First-principles data

When K3Sb (cubic, Fm-3m) is measured, the band gap is 1.4 eV (p-type photocathode). Within DFT-PBE, cubic K3Sb (Fm-3m) (at 3 GPa) is found to have a theoretical band gap of 1.29 eV.
Within DFT-PBE, CaCo<sub>2</sub>O<sub>4</sub> (Fd-3m) is found to have a theoretical smallest direct gap of 1.249 eV.
Within PBE+D3(BJ), Sc<sub>2</sub>Sb<sub>2</sub>SeTe<sub>5</sub> (Pm) (remark: doubtful) is found to have a theoretical smallest direct gap of 0.518 eV.
Within DFT-PBEsol, RuNi<sub>3</sub> (Pmmn) is found to have a lattice parameter a of 4.103 angstrom, a b-axis length of 5.013 angstrom, a cell parameter along the c axis of 4.323 angstrom, a calculated density of 10.35 g/cm^3, a mean distance to the closest neighbouring atom of 2.487 angstrom and a shortest Ru–neighbor distance in the first coordination shell of 2.497 angstrom.